DFT results

- antifluorite Na₂Se (Fm3̄m, no. 225): HSE06 calculated band gap 3.05 eV